With r2SCAN on rescaled RPBE geometries, we obtain for the He–vacancy complex in cubic Co (space group Fm-3m) (FM) (remark: not checked against measurements; this functional tends to overestimate metals' moments) a base-10 logarithm of the number of vacancies per host atom needed to bind half of the helium atoms at 100 °C of -39.9, a base-10 logarithm of the number of vacancies per host atom needed to bind half of the helium atoms at 400 °C of -22.1 and a base-10 logarithm of the number of vacancies per host atom needed to bind half of the helium atoms at 800 °C of -13.8.